PBE gives L12 MgAg3 (Pm-3m) a density ρ of 8.02 g cm⁻³, an E_hull (compound itself excluded from the hull) of 6 meV atom⁻¹, a crystal binding energy relative to isolated atoms of 2.44 eV/atom and a DOS at the Fermi level of 0.30 per eV per atom. r2SCAN+rVV10 gives Y2GeI2 (R-3m) a density ρ of 5.16 g cm⁻³, an E_hull (compound itself excluded from the hull) of -57 meV atom⁻¹ and a crystal binding energy relative to isolated atoms of 4.58 eV/atom. PBEsol gives tetragonal LaNi2Sb2 (P4/nmm) a density ρ of 8.44 g cm⁻³ and a DOS at the Fermi level of 0.43 per eV per atom. r2SCAN+rVV10 predicts that triclinic In2SiS3 (P-1) has a density ρ of 3.91 g cm⁻³, an E_hull (compound itself excluded from the hull) of 89 meV atom⁻¹ and a crystal binding energy relative to isolated atoms of 3.79 eV/atom.